Calculated properties

Compound & Symmetry & Theory & Density [g/cm³] & Energy above competing phases [meV/atom] & Cohesive energy [eV/atom] \\
\hline
Cu2CdSiSe4 & I-42m & r²SCAN+rVV10 & 5.49 & -1 & 3.61 \\